Calculated properties

According to r2SCAN on r2SCAN+rVV10 geometries, a Cl atom (in BCl2; bonded to B, and to Si of the surface) of reacted BCl3 (split into BCl2 (on Co and Si) and Cl (on Co and Si)) on clean Si-Co-Si trilayer-terminated CoSi₂(111) (surface concentration Γ = 0.91 nm⁻²) (remark: other products may be lower) has a net Bader charge of the chlorine atom in the ground state of -0.68 e, a final-state partial charge on Cl from Bader analysis, including the charge of the core hole of -0.07 e and an adsorbate's uptake of Bader electrons in response to core ionisation (overstates the charge transfer) of 0.61.

According to RPBE, atomic O adsorbed on bare NiSi(010), in the setting Pnma, whose b is the shortest axis (at an adsorbate coverage of 0.89 per square nanometre) (remark: not checked against measurements; the thin slab distorts; the surface is metastable, as it has a lower form; a bond of the surface opens) has an energy of adsorption, negative when adsorption is favorable of -5.95 eV and an adsorption energy E_ads, with ½ E(O₂) as the adsorbate reference of -3.05 eV.

At the harmonic transition-state theory on r2SCAN+rVV10//rev-vdW-DF2 level, MoO(C₂H₅)F₃* + H* → MoOF₃* + C₂H₆* on Mo(110) (remark: the same calculation in rev-vdW-DF2 missed its lab check on barriers) shows a log10 of the forward reaction rate per site in s⁻¹ at unit coverages and 200 °C of 0.6, a log10 of the forward reaction rate per site in s⁻¹ at unit coverages and 300 °C of 2.9, a log10 of the forward reaction rate per site in s⁻¹ at unit coverages and 400 °C of 4.5 and a log10 of the reverse rate coefficient in s⁻¹ per surface site at 300 °C, for unit coverages of the reacting species of 3.9.

According to r2SCAN+rVV10, m-phase Hf₀.₅Zr₀.₅O₂ (P21/c), uncompensated V_O site fraction 1.56% (lattice-matched to the polar phase's (001) plane under 0% biaxial strain, own minimum-energy orientation, cation disorder from a single Hf₁₆Zr₁₆O₆₃ SQS) (remark: not checked against measurements) has an average clamped static dielectric constant of 18.6, a static ε^S33 in the film frame, long axis along the normal and twofold axis in the plane of 15.4, a ⟨ε∞⟩ of 4.94, a lowest eigenvalue of the clamped static dielectric tensor of 15.0, a middle eigenvalue of the static dielectric tensor at fixed strain of 19.8 and a highest principal static relative permittivity at constant strain of 20.8.

At the DD-r2SCAN level, a defect pair of Al substituting for Ga and an O vacancy in monoclinic InGaZnO₄ [P2/m, #10] (cation-ordered structure, O site coordinated by 1 Ga + 3 In (mean distance 2.15 Å), total magnetic moment 0 μB for q = +2 and 1 μB for q = +1) (remark: one charge is never the lowest (negative U); the pair isn't bound at some charges; such barriers missed their lab check, and real ones can be far lower) shows a classical thermal barrier for hole capture from the 1D configuration-coordinate model, starting charge state +1 of 1.39 eV.

According to RPBE + transition-state theory with r2SCAN vibrations, Al_Ni–V_Ni defect complex in orthorhombic Ni₅Al₃ [Cmmm, #65] (with b the longer of the a and b axes) (remark: the same calculation in r2SCAN missed its lab check on diffusion in compounds; a lower path may exist) has a log10(D_defect,a / cm² s⁻¹) at 300 °C of -19.0.

At the a collision-limit estimate on r2SCAN-D4//PBE0-D3(BJ) with Lindemann falloff level, the gas-phase reaction AlH2(Me-amd) → AlH2 + Me-amd (Me-amd: N,N'-dimethylacetamidinate) (remark: not checked against measurements) shows an upper-limit log10 k (k in s⁻¹) at 300 °C with 100 Pa of N₂ as bath gas of -24.5.

According to r2SCAN-D4//ωB97X-D3(BJ), the gas-phase dissociation SnCl4(NCMe) → SnCl4 + MeCN (NCMe: acetonitrile) (remark: not checked against measurements) has a BDE at 0 K of 0.31 eV.

At the scalar-relativistic r2SCAN level, the isolated neutral Na–Rb diatomic system (lowest electronic state found, unrestricted calculation) shows a ⟨S²⟩ at 1.8 Å of 0.00, a ⟨S²⟩ at 2 Å of 0.00, a ⟨S²⟩ at 2.2 Å of 0.00, a ⟨S²⟩ at 2.4 Å of 0.00, a ⟨S²⟩ at 2.6 Å of 0.00 and a ⟨S²⟩ at 2.8 Å of 0.00.

At the rev-vdW-DF2 level, Ti(CH₃)(NH₂)Cl₃(ads) on TiN(100) with N/Ti termination shows a Bader charge on the adsorbate (net) of -1.05 e, a change in work function due to adsorption of one adsorbate per 1.07 nm² of 1.41 eV and a highest harmonic wavenumber of the adsorbate of 3448 cm-1.

At the rev-vdW-DF2 on r2SCAN+rVV10 geometries level, one Cl2 molecule in FSG (SiOF) with 7 at.% F (modeled as Si₃₆F₈O₆₈) (passing through a ring of 8 Si and 8 O at one periodic cell's bottleneck, centred 2.44 Å from the nearest atom of the undisturbed structure, closest contact 2.84 Å between Cl of the gas and O of the glass) (remark: not checked against measurements; the glass is a bond-switching model) shows a gas permeation barrier, taken as the maximum insertion energy along the easiest path through the glass with respect to the free gas of 0.98 eV and a migration energy Em (deepest site to the peak of the lowest-barrier path across the glass) of 1.42 eV.

At the HSE06 hybrid DFT level, Cr substituting for Hf in baddeleyite-type HfO₂ (charge -1, spin 3/2, about C1 symmetry, nucleus: O with 1 Cr at 1.94 Å and 2 Hf at 2.04 to 2.05 Å, 1.94 Å from the atom with the most spin) shows an isotropic part of the ¹⁷O hyperfine tensor of 2.56 MHz, an electron–nuclear dipolar coupling constant T for ¹⁷O (A∥ = A_iso + 2T) of 2.07 MHz, an oxygen-17 quadrupole coupling constant (QCC) of -1.98 MHz, an asymmetry parameter of the electric-field-gradient (EFG) tensor of 0.84, a Voronoi spin population of the atom of 0.006 electrons and a spin-up minus spin-down s occupation in the atom's PAW sphere of -0.001 electrons.